First-principles data

r2SCAN+rVV10 run on CsRbCdI4 (P2_1/m, No. 11) finished: theoretical VBM–CBM gap = 3.26 eV